Computed values

| compound | case | theory | remark | core-level O 1s binding energy (from the vacuum level of the adsorbate-free surface, calibrated to one measured line) [eV] | core-level O 1s binding-energy shift (relative to the substrate's own line) [eV] | final-state (screening) part of the O 1s shift (relative to the substrate's own line) [eV] |
|---|---|---|---|---|---|---|
| α-cristobalite SiO2 (101) with silanol number α_OH = 4.9 nm⁻² (single silanols) | O atom (in C4H10GaO3; bonded to H and O; donating an H bond to O) of the adsorbed product of the step O-GaEt2* + O3 → O-GaEt(CH2CH2-OOOH)* (earlier: GaEt3 binds at O-H and loses Et as C2H6), θ = 0.61 nm⁻² | r2SCAN ΔSCF on r2SCAN+rVV10 geometries | its lab check passed, but had no case like this; the product may have lower forms; less sure, as electrons probably drifted into a level that the hole pulls down | 538.67 | 0.69 | -0.33 |